monoclinic hafnium dioxide [P2_1/c], Si_{Hf}-Si_{Hf} pair, charge -1, spin 1/2, about C1 symmetry, nucleus: O with 3 Hf at 2.09 to 2.15 Å, 2.75 Å from the atom with the most spin by HSE06 (remark: this charge is never the stable one) → integrated p spin density inside the atomic PAW sphere 0.032 electrons